DFT results

At the a study of an altermagnet's splitting in HSE06 (with r²SCAN's k-mesh correction) level, manganese dioxide [Pbcn] shows an average altermagnetic splitting ⟨ΔE⟩ from HSE06 of 0.065 eV.

At the a study of an altermagnet's splitting in HSE06 (with r²SCAN's k-mesh correction) level, MgNiGeO4 [Imma] (remark: from a coarse k-mesh) shows an average altermagnetic splitting ⟨ΔE⟩ from HSE06 of 0.067 eV.

At the a study of an altermagnet's splitting in HSE06 (with r²SCAN's k-mesh correction) level, FeRbCl3 [#140] (remark: from a coarse k-mesh) shows an average altermagnetic splitting ⟨ΔE⟩ from HSE06 of 0.062 eV.

At the a study of an altermagnet's splitting in HSE06 (with r²SCAN+U+rVV10's k-mesh correction) level, KMnI$_{3}$ [Pnma] (remark: from a coarse k-mesh) shows an average altermagnetic splitting ⟨ΔE⟩ from HSE06 of 0.013 eV.

At the a study of an altermagnet's splitting in HSE06 (with r²SCAN's k-mesh correction) level, RbCu$_{2}$F$_{5}$ [C2/c] (remark: from a coarse k-mesh) shows an average altermagnetic splitting ⟨ΔE⟩ from HSE06 of 0.064 eV.

According to a test of r²SCAN's magnetic order (no splitting calculated), LiMn2NSe [P4/mmm] has an average altermagnetic splitting ⟨ΔE⟩ from HSE06 of 0.000 eV.

According to a study of an altermagnet's splitting in HSE06 (with r²SCAN+U's k-mesh correction), LTO Nd$_{2}$NiO$_{4}$ (remark: from a coarse k-mesh) has an average altermagnetic splitting ⟨ΔE⟩ from HSE06 of 0.015 eV.

According to a study of an altermagnet's splitting in HSE06 (with r²SCAN's k-mesh correction), Sm$_{4}$Fe$_{3}$PdO$_{12}$ [P2$_{1}$/c] (remark: from a coarse k-mesh) has an average altermagnetic splitting ⟨ΔE⟩ from HSE06 of 0.169 eV.

At the a study of an altermagnet's splitting in HSE06 (with r²SCAN+U's k-mesh correction) level, Na$_{2}$FeCl$_{4}$ [Pbam] (remark: from a coarse k-mesh) shows an average altermagnetic splitting ⟨ΔE⟩ from HSE06 of 0.001 eV.

According to a study of an altermagnet's splitting in HSE06 (with r²SCAN+rVV10's k-mesh correction), VTcI6 [Cc] (remark: from a coarse k-mesh) has an average altermagnetic splitting ⟨ΔE⟩ from HSE06 of 0.091 eV.

According to a test of r²SCAN's magnetic order (no splitting calculated), cesium cobalt trichloride [P6$_{3}$/mmc] has an average altermagnetic splitting ⟨ΔE⟩ from HSE06 of 0.000 eV.

According to a test of r²SCAN+rVV10's magnetic order (no splitting calculated), CoTeO$_{4}$ [P2$_{1}$/c] has an average altermagnetic splitting ⟨ΔE⟩ from HSE06 of 0.000 eV.

According to a study of an altermagnet's splitting in HSE06 (with r²SCAN's k-mesh correction), copper iron sulfide [Pna2$_{1}$] has an average altermagnetic splitting ⟨ΔE⟩ from HSE06 of 0.011 eV.

At the a test of r²SCAN's magnetic order (no splitting calculated) level, KIrCl2F4 [C2/c] shows an average altermagnetic splitting ⟨ΔE⟩ from HSE06 of 0.000 eV.

According to a study of an altermagnet's splitting in HSE06 (with r²SCAN+U's k-mesh correction), ferric oxyhydroxide [I4$_{1}$md] has an average altermagnetic splitting ⟨ΔE⟩ from HSE06 of 0.077 eV.

According to DFT-HSE06, melilite-type Ca$_{2}$CoSi$_{2}$O$_{7}$ has an average altermagnetic splitting ⟨ΔE⟩ from HSE06 of 0.000 eV.

At the a test of r²SCAN's magnetic order (no splitting calculated) level, Y$_{2}$MnFeO$_{6}$ [P2$_{1}$/c] shows an average altermagnetic splitting ⟨ΔE⟩ from HSE06 of 0.000 eV.

According to a study of an altermagnet's splitting in HSE06 (with r²SCAN's k-mesh correction), Y$_{2}$NiFeO$_{6}$ [P2$_{1}$/c] (remark: from a coarse k-mesh) has an average altermagnetic splitting ⟨ΔE⟩ from HSE06 of 0.069 eV.

At the a test of r²SCAN+U's magnetic order (no splitting calculated) level, cesium nickel chloride [P6$_{3}$/mmc] shows an average altermagnetic splitting ⟨ΔE⟩ from HSE06 of 0.000 eV.

According to a test of r²SCAN+rVV10's magnetic order (no splitting calculated), IrO2 [P42/mnm] has an average altermagnetic splitting ⟨ΔE⟩ from HSE06 of 0.000 eV.

According to a test of r²SCAN+U's magnetic order (no splitting calculated), manganese(II) fluoride [Fd-3m] has an average altermagnetic splitting ⟨ΔE⟩ from HSE06 of 0.000 eV.